Computed values

We ran hybrid DFT (HSE06) on the Tl_Ga defect in tetragonal Hf₄ZnGa intermetallic (P4/mcc, tetragonal) (on 1 of 4 sublattice sites) and found that its energy of substitution is 1.80 eV.
We ran hybrid DFT (HSE06) on Nb substituting for Zr in Zr3O (R-3c) (1 in 24) and found that its energy of substitution is 0.91 eV.
When the Hg_In defect (site 2 of 3) in orthorhombic Cu₄In₃Sn intermetallic (Pmm2, orthorhombic) (on 1 of 12 sublattice sites) is calculated with r²SCAN+SOC (remark: doubtful: it includes the strain energy of another functional's geometry), the energy of substitution is 0.41 eV.
When the Zn_Pt defect (site 1 of 3) in orthorhombic barium platinum gallium antimonide (Ba₂Pt₄Ga₃Sb) (C222, orthorhombic) (on 1 of 12 sublattice sites) is calculated with DFT (PBEsol), the energy of substitution is 1.04 eV.